Calculated properties

tetragonal RuO2 (ruthenium dioxide) in P42/mnm, tetragonal (rutile-type, [100] uniaxial tension, all other stress components relaxed) was studied in r²SCAN (remark: run without spin, though a magnetic state lies lower at the highest stress), where its elastic strain energy per atom under a tensile strain of 1% equals 0.3 meV/atom, its elastic strain energy per atom under a tensile strain of 2.5% equals 2.1 meV/atom, its elastic strain energy per atom under a tensile strain of 5% equals 9.0 meV/atom, its elastic strain energy per atom under a tensile strain of 7.5% equals 21.7 meV/atom, its elastic strain energy per atom under a tensile strain of 10% equals 41.3 meV/atom and its elastic strain energy per atom under a tensile strain of 12.5% equals 68.2 meV/atom. trigonal Si3N4 (silicon nitride) in P31c, trigonal (α-Si3N4-type, uniaxial tension along [10-10], other stresses relaxed) was studied in r²SCAN, where its elastic strain energy per atom under a tensile strain of 15% equals 254.9 meV/atom, its elastic strain energy per atom under a tensile strain of 17.5% equals 336.9 meV/atom and its elastic strain energy per atom under a tensile strain of 18.8% equals 379.2 meV/atom.